## gaseous TiCl(OH)3, name: chlorotrihydroxotitanium
binary-encounter-Bethe (BEB) theory on G0W0 levels//ωB97X-D3(BJ) results
remark: not checked against measurements
100 eV total electron ionisation (EI) cross-section: 13.0 Å²
200 eV total electron ionisation (EI) cross-section: 10.8 Å²
500 eV total electron ionisation (EI) cross-section: 6.60 Å²
1000 eV total electron ionisation (EI) cross-section: 4.07 Å²

## gaseous PtCl2(CO)2, name: dicarbonyldichloroplatinum
binary-encounter-Bethe (BEB) theory on G0W0 levels//ωB97X-D3(BJ) results
remark: not checked against measurements
100 eV total electron ionisation (EI) cross-section: 18.2 Å²
200 eV total electron ionisation (EI) cross-section: 14.8 Å²
500 eV total electron ionisation (EI) cross-section: 8.85 Å²
1000 eV total electron ionisation (EI) cross-section: 5.41 Å²

## gaseous AlH3(PH3), name: trihydrido(phosphine)aluminium
binary-encounter-Bethe (BEB) theory on G0W0 levels//ωB97X-D3(BJ) results
remark: not checked against measurements
100 eV total electron ionisation (EI) cross-section: 8.75 Å²
200 eV total electron ionisation (EI) cross-section: 6.35 Å²
500 eV total electron ionisation (EI) cross-section: 3.47 Å²
1000 eV total electron ionisation (EI) cross-section: 2.04 Å²

## gaseous In(OMe)3, name: trimethoxoindium
binary-encounter-Bethe (BEB) theory on G0W0 levels//ωB97X-D3(BJ) results
remark: not checked against measurements
100 eV total electron ionisation (EI) cross-section: 18.8 Å²
200 eV total electron ionisation (EI) cross-section: 15.7 Å²
500 eV total electron ionisation (EI) cross-section: 9.62 Å²
1000 eV total electron ionisation (EI) cross-section: 5.95 Å²